First-principles data

Cs1 Li1 Mg1 O2 (space group #12) | r2SCAN meta-GGA | mean bond length at the Cs site for 20-fold coordination 3.440 Å